DFT results

Ru(CO)_ads → Ru_ads + CO_ads on ruthenium (101̄1)
functional: optB88-vdW//rev-vdW-DF2
remark: this method puts whole depositions too far uphill
reaction energy (each species adsorbed separately): -0.09 eV